orthorhombic Zr2TiN (103) (Immm) | DFT-r2SCAN | E_vac − E_F: 3.6 eV
VMo (Pm-3m), (310) surface | DFT-r2SCAN | E_vac − E_F: 3.9 eV
tetragonal LaPt2Si (118) (I41/amd) | DFT-r2SCAN | E_vac − E_F: 3.7 eV
OsIr3 (P63/mmc), (20-21) surface | DFT-r2SCAN | E_vac − E_F: 5.5 eV
trigonal La6Rh5 (11-20) (P-31m) | DFT-r2SCAN | E_vac − E_F: 2.2 eV
monoclinic LiTa4Os5 (510) (C2/m) | DFT-r2SCAN | E_vac − E_F: 4.8 eV
orthorhombic Nb5Co (131) (Cmmm), no spin | DFT-r2SCAN | E_vac − E_F: 4.4 eV
trirutile Ta2VO6 (110) | DFT-r2SCAN | E_vac − E_F: 4.2 eV
A15 Mo3Ir (310) | DFT-r2SCAN | E_vac − E_F: 4.4 eV
Pd2ZnSi (P21), (10-2) surface | DFT-r2SCAN | E_vac − E_F: 4.8 eV
cubic Ni2AlSi (331) (Fm-3m), no spin | DFT-r2SCAN | E_vac − E_F: 4.9 eV
orthorhombic Ac3GeS2 (105) (Immm) | DFT-r2SCAN | E_vac − E_F: 2.3 eV
monoclinic NiRuSi2 (100) (P21), no spin | DFT-r2SCAN | E_vac − E_F: 4.6 eV
rhombohedral ordered Zr0.5Ti0.5N (10-14) (R-3m) | DFT-r2SCAN | E_vac − E_F: 3.4 eV
trigonal YAl2Ge2 (01-13) (P-3m1) | DFT-r2SCAN | E_vac − E_F: 4.1 eV
orthorhombic La2Pt5Bi3 (100) (Ibam) | DFT-r2SCAN | E_vac − E_F: 2.7 eV